DFT results

With r2SCAN, we obtain for AlOs2Ta [Fm-3m] a formation energy from the elements of -0.7 eV per atom.

With r2SCAN, we obtain for a dilute Os solute in Ta5Si3N [P63/mcm] a dissolution energy of osmium of 0.31 eV, a ΔH_sol(Os) at saturation of 0.88 eV and an Os solute misfit volume ΔV of -3.9 Å³.

Calculations on NbVW2 [Immm] with r2SCAN yield a theoretical density of 13.54 g/cc, an energy relative to competing phases of 46 meV per atom, an E_coh of 6.79 eV per atom and a Fermi-level density of states of 0.79 per eV per atom.

With r2SCAN+rVV10, we obtain for barium diazenide [C2/c] a compression modulus of 60 GPa.

With G₀W₀@r2SCAN, we obtain for BiO4Sc [P2/c] a calculated electronic energy gap Eg in the G0W0 approximation of 2.77 eV.

Calculations on BaCd2O8V2 [P-3] with r2SCAN+U yield a cell volume per atom of 19 Å³/atom.

With an estimate of Ce³⁺'s light (r2SCAN+U ΔSCF and a learned potential's force constants), we obtain for stillwellite-type strontium borophosphate an estimated Ce³⁺ Stokes shift of 0.61 eV and an estimated bandwidth of each component of the Ce³⁺ emission doublet at room temperature of 311 meV.

Calculations on HfSiTe [P4/nmm] with r2SCAN+rVV10 yield a formation energy from the elements of -0.8 eV per atom.